Computed values

pristine bixbyite-type Y₂O₃(111), surface Y atom (bonded to 5 O, and to O of the adsorbate; 0.8 Å below the adsorbate-free surface's top heavy atom) beside reacted hexafluoroacetylacetone (enol) (split into C5HF6O2 (on Y) and H (on O)), θ = 0.52 nm⁻²
functional: r2SCAN on r2SCAN+rVV10 geometries
remark: other products may be lower
Bader charge of Y (ground state): 2.22 e
Bader charge of Y (with the core hole, counting its charge): 2.53 e